Computed values

## H3PO4-induced splitting of the Si–N bond in a water-solvated silicon nitride cluster (Si(NH2)(OH)2-NH2), 3 additional explicit water molecules, 1 M etchant, associative mechanism
ωB97M-V/SMD//B3LYP-D4 results
remark: this method missed its lab check
electronic energy ΔE of intermediate 2 (adduct) referenced to the free reactants: -102.2 kJ/mol
E_el(TS2, H transfer) − E_el(separated reactants): -98.3 kJ/mol
ΔE(IM3, adduct) relative to separated reactants: -159.4 kJ/mol